Simulation summary

crystal  space group  system  functional  work function Φ [eV]
CuAl2-type FeGe2  -  (112) slab  r²SCAN  4.33
Nb3Al2  P4/mbm, #127  (110) slab  r²SCAN  3.61
Zr2NiAs  P21/m, #11  (012) slab, spin-unpolarized  r2SCAN+rVV10  3.78
monoclinic Nb6C5  C2/m, #12  (131) slab  r²SCAN  3.66
Ta4Nb4Ru  I4/mmm  (110) surface  r2SCAN+rVV10  4.82
LaCu2Sb2  Cmcm, #63  (111) slab  r2SCAN+rVV10  4.11
Hf4PdAg  P4/mmm  (103) surface  r²SCAN  4.03
Ti4V3  P21/m, #11  (010) slab  r²SCAN  4.32
RbNi4As3  P4/mmm, #123  (001) slab, spin-unpolarized  r2SCAN+rVV10  1.26
ZrTa2C2  Immm  (103) surface  r²SCAN  3.87
TaMoC  C2/m, #12  (31-1) slab  r²SCAN  4.36
ReGe2  C2/m, #12  (20-1) slab  r²SCAN  4.57
Sc4CoNi2  R-3m, #166  (0001) slab  r²SCAN  2.73
YPt2Zn4  P42/mnm, #136  (110) slab  r²SCAN  4.08
NiAs-type TiS  -  (10-12) slab  GGA-PBEsol  3.62
SiS  Pnma, #62  (100) slab  r2SCAN+rVV10  4.01
BiZr2O2  I4/mmm  (105) surface  r²SCAN  4.12
In3GaBi4  P-43m, #215  (100) slab  r2SCAN+rVV10  4.23
CaHo2Zn3  P4/mmm, #123  (001) slab  r²SCAN  2.29
Ti3N2  Immm, #71  (150) slab  r²SCAN  3.11
MgRh2P  Pnma  (110) surface  r²SCAN  4.38
Ti2In2N  R-3m, #166  (0001) slab  r²SCAN  4.00
La11Ru4Cd9  Cmmm, #65  (110) slab  r²SCAN  2.81
Pd4Cu3Al2  I4/mmm, #139  (112) slab  GGA-PBEsol  4.78
LiYPdGe2  I-4m2, #119  (110) slab  r²SCAN  3.53
Ir2ZrSi  Cmcm, #63  (130) slab  r²SCAN  4.32
Fe2Be  I4/mcm, #140  (103) slab  r²SCAN  4.13
Ti4Mn3Pt  Pmmm, #47  (111) slab  r²SCAN  3.69
Nb4ZnSi  P4/mcc, #124  (332) slab  r²SCAN  4.19
ScFeCo2  R-3m, #166  (11-26) slab  r²SCAN  3.96
Sc3Se  Cmcm, #63  (021) slab  r²SCAN  3.19
AgAsS  Pnma, #62  (011) slab  r2SCAN+rVV10  5.24